First-principles data

CrRh2Al8 in Immm / r²SCAN / net moment 0.0 μB/atom